Compound & Space group & Functional & Field gradient Vzz (Sr) [×10²¹ V/m²] & Field gradient's asymmetry (Sr) & Quadrupole coupling size (Sr) [MHz] & Highest NQR line (Sr) [MHz] & Field gradient Vzz (Rh) [×10²¹ V/m²] & Field gradient's asymmetry (Rh) \\
\hline
trigonal Sr6RhPt & P-31c & r²SCAN & -6.36 & 0.24 & 46.9 & 7.78 & 0.40 & 0.00 \\